Simulation summary

crystal & symmetry & system & theory & remark & result \\
\hline
uncoated wurtzite-phase ZnO (10-10) & - & ordered monolayer of the thiol C11H25NS (R-SH → RS* + H*, R = 11-aminoundecyl, H* on a surface anion) & BEEF-vdW on rev-vdW-DF2 geometries & this kind of calculation missed its lab check & coverage Γ of lowest E per molecule (tested at 2.98, 3.98 and 4.47) 2.98 molecules/nm² \\
platinum dialuminide (PtAl2) & Fm-3m & unsupported (100) film with a thickness of 1.67 nm, made, thickness 11 atomic layers, two Al-terminated surfaces, T = 300 K, I ∥ [011] & r²SCAN & not checked against measurements & ballistic conductance per unit width 16.3 G₀/nm; Sharvin conductance per unit area 0.754 ×10¹⁵ S/m²; ballistic G/A as a fraction of the bulk value 0.847; conductivity relative to bulk at the same constant relaxation time 0.784 \\
Si(100)-(2×1), with one H on each dimer atom & - & band of the bend of SiH bonded to three Si (8 modes per cell) at the reacting site before the step Si-H* + Hf(OMe)4 → Si-Hf(OMe)3* + MeOH, 1.2 nm² cell & r2SCAN+rVV10 & - & lowest harmonic normal-mode frequency within the band 600 cm⁻¹; highest harmonic normal-mode frequency within the band 635 cm⁻¹ \\
reconstructed clean C54-TiSi2(001) after adsorption of 0.6 O per nm² & - & removal of one surface atom as SiO(g), simulation cell with a 1.57 nm² cross-section parallel to the surface & rev-vdW-DF2//r2SCAN+rVV10 & not checked against measurements; a rebuilt layer, which a real surface needn't reach; an upper bound & lowest removal energy found among the sites, with any ligands supplied by the surface 3.85 eV \\
threefold-coordinated Si atom (O_3≡Si•) near the interface of SiO2 on Si(001) (model 3) & - & 3.6 Å into the amorphous SiO2 from interface 2, total charge 0, reaction: Si• + H2O → Si-OH + H & HSE06 + transition-state theory with a kT/h prefactor & one path at one site in one model; the bonds that change differ from those named; the products have a lower arrangement; not checked against measurements & zero-point-corrected log10 of the reverse reaction rate in s⁻¹ at 125 °C 2.0; zero-point-corrected log10 of the reverse reaction rate in s⁻¹ at 400 °C 6.7 \\
cubic BAs & F-43m & Si on As's site next to Si on B's site, charge 0, atom: Si with 1 Si at 2.24 Å and 3 As at 2.28 Å, part of the defect & r2SCAN ΔSCF & such values missed their lab check; one k-point can split like atoms by about 0.3 eV; the frozen core may make Si's shifts 10 to 20% too large & Si 2p core-level binding energy shift relative to substitutional Si on the B site in charge state +1 -0.98 eV; initial-state Si 2p binding-energy shift with respect to the Si_B defect with charge +1 -1.05 eV; final-state relaxation contribution to the Si 2p BE shift (reference: Si on the B sublattice at charge +1) 0.07 eV \\
ferroelectric orthorhombic (Pca2_1) Hf0.5Zr0.5O2(111) sandwiched between short-circuited Pt(111) electrodes & - & 6 cation planes thick, ordered alloy, fcc Pt strained to fit the film, abrupt single-domain model, polarization counted from cubic fluorite, with 1/2 O added and 1/2 H added for each outermost cation at its top interface, polarized away from the top interface, at the interface that the polarization points toward & r2SCAN+rVV10 & not checked against measurements; an electrode reconstructed & N_contacts/A for Hf(film)–Pt(electrode) 13.3 per nm²; d_min(Hf_film–Pt_electrode) 2.91 Å; ⟨d⟩ of Hf(film)–Pt(electrode) contacts 3.29 Å \\
Mn at the coincidence interface of Mo(110) with two sheets of graphene & - & substituting on the most compressed Mo site, one solute atom per 1.12 nm², matched at 16:22 surface cells, rotated by 6.2°, graphene strained by -0.1% and -2.6% & r2SCAN+rVV10 & not checked against measurements; an idealized interface, with no sites tried inside the graphene & solute segregation energy, referenced to a substitutional site in bulk Mo (negative values favour segregation) -0.56 eV \\